formula & space group & case & functional & result \\
\hline
CoPtAl5 & Cm & - & DFT (r2SCAN) & electron-phonon coupling parameter 0.311; electron mean free path at 300 K 11.09 nm \\
PdCd2 & I4/mcm & on the lattice of PdIn2 & DFT-PBEsol & ρλ product along [001] 22.53 10⁻¹⁶ Ω m² \\